Computed values

Within DFT-HSE06, InY₃Zn₂ (P4/mmm) is found to have a D(E) averaged from about 0.2 eV below to about 0.2 eV above EF of 0.571 states/eV per atom, a modulus of rigidity (Hill average) of 39.60 GPa, a Young's modulus (Voigt–Reuss–Hill average) of 97.77 GPa, an elastic stiffness c11 of 95.23 GPa, an elastic stiffness c12 of 40.50 GPa and an elastic stiffness c13 of 47.17 GPa.

Ga₂Mg₅Ti (C222) was studied in DFT-r2SCAN, where its E_form equals -0.05 eV atom⁻¹.

NiCuSn4 (P4/mmm) (+2.4% shear strain between [110] and [001]) was studied in HSE12s, where its calculated E_gap equals 0.00 eV.

Within DFT-PBEsol, Ti2Mn2AlGa3 (I4mm) is found to have a V/N of 14.0 Å³/atom.